First-principles data

Within r2SCAN+rVV10, an N atom (bonded to 3 Al of the surface) of reacted NO (split into N (on Al) and O (on Al)) on bare Al(111) surface (surface coverage 0.91 nm⁻²) (remark: other products may be lower) is found to have a shortest N–Al_surf bond distance of 1.82 angstrom, a max. N-Al bond length (adsorbate-substrate) of 1.83 angstrom and a perpendicular height above the outermost heavy atom of the adsorbate-free substrate of 0.9 angstrom.
Within HSE06 hybrid DFT, a defect pair of a Ga-on-In substitution and a Zn-on-In substitution (Ga_In–Zn_In) in cubic In2O3 (charge 0, spin 1/2, on the In site with 6 O at a mean 2.18 Å and the In site with 6 O at a mean 2.19 Å, about C1 symmetry, nucleus: Ga with 6 O at 1.97 to 2.12 Å, part of the defect, 2.12 Å from the atom with the most spin) (remark: a lower, rearranged state exists; the isotropic part lacks core polarization) is found to have an A_iso(⁶⁹Ga) of -43.2 MHz and a dipolar hyperfine coupling T(⁶⁹Ga) (A∥ = A_iso + 2T) of 0.69 MHz.
transition state 2 of the aqueous-phase AlF2(H2O)-NHAl(OH)2(H2O) + HF reaction (Al–N scission, cluster model of AlN) (3 further explicit waters, etchant at 1 mol/L, a path on which the metal first binds the new group; at this point: Al-N breaks and H transfer) was studied in ωB97M-V/SMD//B3LYP-D4, where its Wiberg index of the scissile Al–N bond to the leaving group equals 0.10, its partial charge on the central Al from IAO population analysis equals 1.62 e and its intrinsic atomic orbital (IAO) charge of the departing nitrogen equals -1.07 e.
Within r2SCAN ΔSCF on HSE06 geometries, a Ga atom (bonded to 3 N at 1.96 to 2.06 Å and 1 Ga at 2.76 Å; 2.3 Å from the defect's centre; 0.9 Å into the GaN from the interface at the Ga face (0001) of GaN) at an N vacancy with added F (charge 0; 2.2 Å into the GaN from the interface at the Ga face (0001) of GaN) in a stack of fully strained Al0.25Ga0.75N epilayer on GaN(0001) (remark: atoms' shifts narrowly missed their lab check; one small model of the interface; the alloy is an ordered stand-in) is found to have a Ga 2p binding energy shift with respect to the same atom without the defect of -0.33 eV.
Within HSE06 on r2SCAN geometries, interstitial Na at the Lomer edge dislocation in cubic Si (Fd-3m) (Burgers vector 1/2⟨110⟩, line along ⟨110⟩, glide plane (001), core structure: 5/7 ring, one defect per 15.4 Å of line) (remark: the same calculation in r2SCAN missed its lab check; the crystal between the cell's cores is strongly sheared) is found to have a defect–dislocation interaction energy, attraction counted as positive, Fermi energy 0.23 eV above the valence band edge of 1.63 eV and a defect–dislocation interaction energy, attraction counted as positive, Fermi energy 0.93 eV above the valence band edge of 1.63 eV.
1T-HfSe2 monolayer, free-standing, with adjacent upper-face and lower-face Se vacancies at minimum separation and one Ga atom (initial adsorption site, periodic layer of 46 atoms per supercell) was studied in HSE06+rVV10 on r2SCAN+rVV10 geometries (remark: the spin state depends on the k-mesh), where its HOMO energy referenced to vacuum at the atom-bearing face equals -4.98 eV and its LUMO level, with the atom-side vacuum level as zero equals -4.66 eV.
Within LAK on r2SCAN geometries, an O atom (bonded to 4 In; 3.79 Å from the defect) at an O vacancy (charge 0; the missing O was bonded to 4 In; nearest metals In at 1.9 Å, In at 2.3 Å, In at 2.5 Å, In at 2.7 Å and Zn at 3.1 Å) in amorphous ternary oxide containing indium and zinc in a mole ratio of 5 to 1 (remark: such values missed their lab check; a learned potential made the glass; it may ionize in a larger cell) is found to have a nuclear quadrupole coupling constant C_Q of ¹⁷O of -2.86 MHz.
A C atom (in a molecule with no bond to the surface; bonded to 3 H and Si; C-Si 1.90 Å) of intact adsorbed SiMe4 on bare amorphous InGaZnO4 substrate (surface coverage 0.86 nm⁻²) was studied in r2SCAN ΔSCF on r2SCAN+rVV10 geometries (remark: its lab check passed, but had no case like this; one small patch, and a learned potential made the glass), where its C 1s BE (vs. E_vac of the adsorbate-free surface, one-point calibration to experiment) equals 290.27 eV.
Within rev-vdW-DF2, the decomposition of Al(CH3)2(Cp)* into Al(CH3)2* and (Cp)* on Al/Rh-terminated RhAl(110) (remark: this method missed its lab check; an adsorbate's ring lies on the surface, and has nearly left its metal; only an estimate, as no saddle converged) is found to have a forward activation barrier from the adsorbed reactant of 0.31 eV.
an Cs atom dissolved interstitially in amorphous La2O3 (q = +1, midgap Fermi level, mean over the most stable site in each supercell) was studied in r2SCAN+rVV10 on r2SCAN geometries (remark: not checked against measurements; a learned potential made the glass; the glass settled further in some cells), where its insertion energy relative to bulk Cs equals -0.95 eV and its solution energy relative to a free cesium atom equals -1.71 eV.
The band of the bend of OH bonded to two Hf (mixed with the Hf-O stretch of OH bonded to Hf; the 5th highest in wavenumber of 7 such; one mode per cell) at the reacting site before the step O-H* + O-Hf(OH)3* → (O)2Hf(OH)2* + H2O (earlier: HfCl4 binds at O-H and loses Cl as HCl, then H2O replaces the grafted group's Cl with OH, releasing HCl (three times)) on hydroxylated monoclinic HfO2(-111), with 2.3 terminal OH and 2.3 bridging OH per nm² (1.3 nm² cell) was studied in r2SCAN+rVV10 (remark: such values missed their lab check in r2SCAN+rVV10), where its harmonic wavenumber equals 697 cm⁻¹.
An Al-on-Sc substitution (Al_Sc) in cubic Sc2O3 (scandium site having 6 oxygen neighbours, mean distance 2.12 Å, excess of spin-up over spin-down worth 1 μB at charge +1 and 0 μB at charge 0, charge 0 relaxed to a metastable form) was studied in r2SCAN meta-GGA (remark: this method missed its lab check), where its transition level ε(0/+) measured from the VBM equals 0.11 eV and its transition level ε(0/+) measured down from the CBM equals 4.33 eV.
An Al-on-Zn substitution (Al_Zn) in cubic ordered ZnSe0.25S0.75 (P-43m) (chemically ordered alloy) was studied in r2SCAN with HSE06 band edges + a hydrogenic model with r2SCAN's band mass (remark: the host's gap may be too narrow; this method missed its lab check), where its transition level ε(0/+) measured from the VBM equals 3.00 eV and its transition level ε(0/+) measured down from the CBM equals 0.03 eV.
An ordered monolayer of the phosphonic acid C18H39O3P (R-PO(OH)2 → RPO3* + H2, R = octadecyl) on clean gold (111) surface (3.92 molecules per square nanometre, with 2 in the computational cell) was studied in rev-vdW-DF2 (remark: without the herringbone reconstruction), where its n(gauche) for the tail bonds equals 0 per cell, its average number of bonds anchoring the adsorbate to the surface equals 3 per molecule and its avg. bond length, adsorbate O to substrate Au equals 2.14 angstrom.
Within r2SCAN meta-GGA, a Li-on-Al substitution (Li_Al) in luzonite Ga0.75Al0.25As (P-43m) (chemically ordered alloy) is found to have a minimum Li–As interatomic distance in charge state -2 of 2.41 angstrom and a Δr(Li) from the lattice site, q = -2 of 0.01 angstrom.
Within r2SCAN meta-GGA, an In atom (neighbours O at 2.08, 2.13, 2.16, 2.17 and 2.19 Å; nearest metal Ga at 3.07 Å; 2.22 Å from the defect) at an O vacancy with one H 3.3 Å away (charge 0; as H on metal; the missing O was bonded to 1 In, 1 Ga and 1 Zn; the metals nearest to the vacant site are In at 1.7 Å, Zn at 2.1 Å, In at 2.2 Å, Ga at 3.4 Å and In at 3.5 Å) in amorphous 2:1:2 indium-gallium-zinc oxide (remark: a learned potential made the glass; this form is never the stable one in HSE06) is found to have a s-orbital spin population in the atom's PAW sphere of 0.011 electrons, a p-projected spin density integrated over the atomic PAW sphere of 0.016 electrons and a net spin of d character in the atom's projector augmented-wave sphere of 0.009 electrons.